With DD-r2SCAN, we obtain for Fe at an interstitial site (Fe(i)) in monoclinic HfO2 (net spin 3 μB at charge +1 and 2 μB at charge 0) a mass-weighted displacement ΔQ between charge states +1 and 0 of 7.51 amu^½ Å and a max. atomic displacement, +1/0 of 0.89 angstrom.

Calculations on interstitial O near the interface of amorphous HfO2 on amorphous InGa3Zn2O8 (3.1 Å into the amorphous HfO2 from interface 1, bonded to 1 Hf + 2 O at charge +2, bonded to 4 Hf at charge -2) with DFT-HSE06 (remark: one site in one model; includes a wider rearrangement of the stack; the defect moves or rebonds away from this site; not converged with the cell's size; its depth differs with its charge; this method missed its lab check; includes rebonding) yield a mass-weighted displacement ΔQ between charge states 0 and -2 of 29.1 amu^½ Å.

With DFT-HSE06, we obtain for the H–F complex (H(i)–F(O)) in low quartz (SiO2) (net spin 0 μB at charge +2 and 1 μB at charge +1, in a metastable form at charge +1) (remark: one charge is never the lowest (negative U); the pair isn't bound at some charges) a mass-weighted displacement ΔQ between charge states +2 and +1 of 9.11 amu^½ Å and a max. atomic displacement, +2/+1 of 0.73 angstrom.

With DFT-HSE06, we obtain for the Na–Zn complex (Na(i)–Zn(Si)) in c-Si (net spin 1 μB at charge 0 and 0 μB at charge -1) a mass-weighted displacement ΔQ between charge states 0 and -1 of 1.79 amu^½ Å and a max. atomic displacement, 0/-1 of 0.17 angstrom.

Calculations on Ir incorporated on the Ga sublattice (Ir(Ga)) in monoclinic Ga2O3 (on the Ga site with 6 O neighbours at a mean 2.00 Å, net spin 1 μB at charge +1 and 0 μB at charge 0) with DFT-HSE06 yield a mass-weighted displacement ΔQ between charge states +1 and 0 of 1.25 amu^½ Å and a max. atomic displacement, +1/0 of 0.08 angstrom.

Calculations on Sn on Zn's site in ZnTe in F-43m (net spin 1 μB at charge +1 and 0 μB at charge 0) with DD-r2SCAN yield a mass-weighted displacement ΔQ between charge states +1 and 0 of 3.48 amu^½ Å and a max. atomic displacement, +1/0 of 0.14 angstrom.

Calculations on interstitial Au in zinc-blende GaAs in F-43m (net spin 1 μB at charge 0 and 0 μB at charge -1, in a metastable form at charge -1) with DFT-r2SCAN (remark: one charge is never the lowest (negative U)) yield a mass-weighted displacement ΔQ between charge states 0 and -1 of 5.51 amu^½ Å and a max. atomic displacement, 0/-1 of 0.40 angstrom.

With DFT-HSE06, we obtain for V_N defect in the interface region of Al2O3 on Al0.25Ga0.75N(0001) (6.1 Å into the Al0.25Ga0.75N from interface 2, the N face, (000-1), of Al0.25Ga0.75N against Al2O3, at a site bonded to 4 Ga) (remark: one site in one model; this method missed its lab check; includes rebonding) a mass-weighted displacement ΔQ between charge states +1 and -1 of 9.0 amu^½ Å.

Calculations on an O vacancy in the interfacial region of orthorhombic HfO2(100) on amorphous SiO2 (3.3 Å into the amorphous SiO2 from interface 2, at a site bonded to 2 Si) with DFT-HSE06 (remark: one site in one model; this method missed its lab check; includes rebonding) yield a mass-weighted displacement ΔQ between charge states +2 and 0 of 13.6 amu^½ Å.

Calculations on Ge incorporated on the La sublattice (Ge(La)) in hexagonal La2O3 (net spin 0 μB at charge -1 and 1 μB at charge -2) with DD-r2SCAN (remark: one charge is never the lowest (negative U)) yield a mass-weighted displacement ΔQ between charge states -1 and -2 of 7.78 amu^½ Å and a max. atomic displacement, -1/-2 of 0.89 angstrom.

With HSE06+D3(BJ), we obtain for V_O near the interface of amorphous HfO2 deposited on monolayer WS2 (4.2 Å into the amorphous HfO2 from interface 1, at a site bonded to 3 Hf) (remark: one site in one model; one charge is only metastable; a lower structure may be missing; this method missed its lab check; includes rebonding) a mass-weighted displacement ΔQ between charge states +2 and 0 of 12.4 amu^½ Å.

Calculations on the C–B complex (C(N)–B(Si)) in beta-Si3N4 (on the N site with 3 Si neighbours at a mean 1.74 Å, net spin 1 μB at charge -1 and 0 μB at charge -2, in a metastable form at charge -1) with HISS (remark: the pair isn't bound at some charges) yield a mass-weighted displacement ΔQ between charge states -1 and -2 of 0.93 amu^½ Å and a max. atomic displacement, -1/-2 of 0.08 angstrom.

Calculations on the vacancy–Cd complex (V(Ga)–Cd(Ga)) in hexagonal GaN (net spin 0 μB at charge 0 and 1 μB at charge -1, in a metastable form at charge -1) with HISS (remark: the same atoms are lower as another defect) yield a mass-weighted displacement ΔQ between charge states 0 and -1 of 2.80 amu^½ Å and a max. atomic displacement, 0/-1 of 0.18 angstrom.

With HISS, we obtain for Ag incorporated on the Si sublattice (Ag(Si)) in β-SiC (net spin 2 μB at charge -1 and 1 μB at charge -2) (remark: the spin is unsure) a mass-weighted displacement ΔQ between charge states -1 and -2 of 0.77 amu^½ Å and a max. atomic displacement, -1/-2 of 0.04 angstrom.

With DFT-HSE06, we obtain for Al on Hf's site near the interface of amorphous HfO2 on amorphous Al2O3 (1.1 Å into the amorphous HfO2 from interface 2, at a site bonded to 6 O) (remark: one site in one model; a metastable level; includes a wider rearrangement of the stack; involves a charge at which the stack's own anions bond to each other; not converged with the cell's size; this method missed its lab check; includes rebonding) a mass-weighted displacement ΔQ between charge states +1 and 0 of 16.8 amu^½ Å.

With DFT-r2SCAN, we obtain for the H–Zn complex (H(i)–Zn(Al)) in alpha-Al2O3 (net spin 1 μB at charge +1 and 0 μB at charge 0) a mass-weighted displacement ΔQ between charge states +1 and 0 of 1.39 amu^½ Å and a max. atomic displacement, +1/0 of 0.14 angstrom.